GGA-PBEsol gives Cd2 Ge1 P4 Pb1 (I-4, no. 82) a transverse wave speed c<sub>T</sub> in a polycrystalline solid of 2.381 km s⁻¹ and a Debye temperature from elastic constants of 273.6 K.
HISS predicts that the (11-20) surface of MgPbSnSe3 (P3m1) (6.2 Å film) has a theoretical minimum vertical band gap of 1.125 eV.
HSE06+D3 gives a sheet of Ga4Se3S (Pmc21) (1 layer) a mean nearest-neighbour distance of 2.413 angstrom, a thickness excluding van der Waals radii of 4.807 angstrom, a cell length a of 3.719 angstrom and a b-axis lattice constant of 6.440 angstrom.
DFT-LDA predicts that the Pd<sub>Au</sub> defect (7-fold site) in Au3 Sb2 Sn2 (C2/m, no. 12) (1-in-12 replacement) has a density of states within about 0.4 eV of the Fermi energy of 0.431 states/eV per atom.